Calculated properties

crystal; symmetry; system; method; remark; result
NiAuSn2; P-3m1, no. 164; -; HSE06; -; "D(E) averaged from about 0.2 eV below to about 0.2 eV above EF 0.356 states/eV per atom; mean magnitude of the group velocity on the Fermi surface 9.410 10⁵ m/s"
BaAu2Sn2; I4/mmm, no. 139; +3% shear strain between [110] and [001]; PBEsol; without LO-TO splitting; highest phonon wavenumber at q = 0 (without LO–TO splitting) 143 1/cm
Mg4RhAu; P4/mmm, no. 123; -; PBEsol; without LO-TO splitting; highest phonon wavenumber at q = 0 (without LO–TO splitting) 343 1/cm
LiRhSe2; R-3m, no. 166; -; PET-OMAD-S (machine-learned potential); without LO-TO splitting; highest phonon wavenumber at q = 0 (without LO–TO splitting) 228 1/cm